Calculated properties

compound  symmetry  theory  result
PtGeAs  P2_1/c  r2SCAN  calculated minimum direct band gap 0.34 eV; calculated band gap including spin-orbit coupling 0.00 eV
PdAu3In2  C2/m  r2SCAN  formation enthalpy -0.23 eV per atom
Hg3HfSe2F6  P-3m1  r2SCAN  effective mass of electrons 0.69 m₀
BiCu3Cr4O12  Im-3  r2SCAN  mean local plus induced spin moment per Cr atom 1.5 Bohr magnetons
CuCo5Te8  F-43m  HSE06  calculated band-gap energy 0.00 eV
La5PdAg2  Pbam  r2SCAN  interband part of Im ε(ω) at a photon energy of 3 eV 9.3; interband part of Im ε(ω) at a photon energy of 5 eV 5.9
Hf2W4Al3C3  C2/c  r2SCAN  formation enthalpy -0.38 eV per atom
BiAt  C2/m  r²SCAN+rVV10  Bi 6s orbital occupancy per atom 1.9; occupied Bi 6s band center relative to the valence band maximum -10.52 eV; Bi 6p orbital occupancy per atom 2.9; occupied Bi 6p band center relative to the valence band maximum -2.45 eV; At 6p orbital occupancy per atom 5.2; occupied At 6p band center relative to the valence band maximum -2.46 eV